Within r2SCAN + harmonic transition-state theory, near-interfacial V_N in an amorphous Al2O3/Si3N4 bilayer, both layers amorphous (0.3 Å into the amorphous Si3N4 from interface 1, total charge +1, reaction: among the atoms of the N vacancy + H2, a step that breaks Si-Si, Al-O, Al-O and H-H and forms Si-H, Si-H, Al-O and Al-H) (remark: one path at one site in one model; a more direct path may be much lower; only H's modes are counted; no tunnelling; not checked against measurements) is found to have a deuterium kinetic isotope effect (kH/kD) on the forward rate constant at 125 °C of 2.3, a deuterium kinetic isotope effect (kH/kD) on the forward rate constant at 400 °C of 2.1, a KIE (kH/kD) of the reverse reaction at 125 °C of 2.0 and a KIE (kH/kD) of the reverse reaction at 400 °C of 1.7. a dangling-bond C adatom (over second-layer C, Si3 backbonds) near N-treated SiO2/4H-SiC on the polar faces (0.5 Å into the amorphous SiO2 from interface 1, the Si face, (0001), of 4H-SiC against nitrided SiO2, total charge +1, reaction: C-H → bare C + H in a nearby bond) was studied in r2SCAN + harmonic transition-state theory (remark: one path at one site in one model; a route with other bond changes is lower; the bonds that change differ from those named; an end point may not be fully relaxed; more than one step, with one saddle converged; only H's modes are counted; no tunnelling; the same calculation in HSE06 missed its lab check), where its deuterium kinetic isotope effect (kH/kD) on the forward rate constant at 125 °C equals 4.1 and its deuterium kinetic isotope effect (kH/kD) on the forward rate constant at 400 °C equals 2.4. a Si dangling bond with back-bonds to two Si and one Ge near the interface between the HfO2/SiO2 bilayer and Si0.5Ge0.5(001) pseudomorphic to Si (0.6 Å into the Si0.5Ge0.5 from interface 4, the lower (001) face of Si0.5Ge0.5 against SiO2, total charge +1, reaction: Si-H + H in a bond of the channel → bare Si + H2) was studied in r2SCAN + harmonic transition-state theory (remark: one path at one site in one model; a lower spin state wasn't relaxed; only H's modes are counted; no tunnelling; the same calculation in HSE06 missed its lab check), where its deuterium kinetic isotope effect (kH/kD) on the forward rate constant at 125 °C equals 2.1, its deuterium kinetic isotope effect (kH/kD) on the forward rate constant at 400 °C equals 1.7, its KIE (kH/kD) of the reverse reaction at 125 °C equals 2.5 and its KIE (kH/kD) of the reverse reaction at 400 °C equals 2.2. Within r2SCAN + harmonic transition-state theory, a N3≡Ga• dangling bond near the SiO2/GaN(1-100) interface (0.7 Å into the GaN from interface 2, total charge 0, reaction: Ga• + HF → Ga-F + H) (remark: one path at one site in one model; an end point may not be fully relaxed; more than one step, with one saddle converged; only H's modes are counted; no tunnelling; not checked against measurements) is found to have a deuterium kinetic isotope effect (kH/kD) on the forward rate constant at 125 °C of 7.7, a deuterium kinetic isotope effect (kH/kD) on the forward rate constant at 400 °C of 3.3, a KIE (kH/kD) of the reverse reaction at 125 °C of 1.5 and a KIE (kH/kD) of the reverse reaction at 400 °C of 1.4. Within r2SCAN + harmonic transition-state theory, near-interfacial V_O in an amorphous Al2O3/SiO2 bilayer, both layers amorphous (0.5 Å into the amorphous SiO2 from interface 1, total charge +2, reaction: H in the O vacancy + H on a nearby anion → the vacancy + H2) (remark: one path at one site in one model; an end point may not be fully relaxed; only H's modes are counted; no tunnelling; not checked against measurements) is found to have a deuterium kinetic isotope effect (kH/kD) on the forward rate constant at 125 °C of 4.3 and a deuterium kinetic isotope effect (kH/kD) on the forward rate constant at 400 °C of 2.5. an O vacancy near the a-Al2O3/ZnO(11-20) interface (3.8 Å into the ZnO from interface 1, total charge +2, reaction: H in the O vacancy + H on a nearby anion → the vacancy + H2) was studied in r2SCAN + harmonic transition-state theory (remark: one path at one site in one model; only H's modes are counted; no tunnelling; not checked against measurements), where its deuterium kinetic isotope effect (kH/kD) on the forward rate constant at 125 °C equals 3.1, its deuterium kinetic isotope effect (kH/kD) on the forward rate constant at 400 °C equals 2.1, its KIE (kH/kD) of the reverse reaction at 125 °C equals 2.5 and its KIE (kH/kD) of the reverse reaction at 400 °C equals 2.2. a regular Si-N bond near the interface of nitrided SiO2 on Si(001) (1.5 Å into the amorphous SiO2 from interface 1, total charge 0, reaction: Si-N + NH3 → Si-NH2 + H-N) was studied in r2SCAN + harmonic transition-state theory (remark: one path at one site in one model; the bonds that change differ from those named; only H's modes are counted, with one too many at the saddle; no tunnelling; not checked against measurements), where its deuterium kinetic isotope effect (kH/kD) on the forward rate constant at 125 °C equals 1.1, its deuterium kinetic isotope effect (kH/kD) on the forward rate constant at 400 °C equals 1.0, its KIE (kH/kD) of the reverse reaction at 125 °C equals 0.6 and its KIE (kH/kD) of the reverse reaction at 400 °C equals 0.7.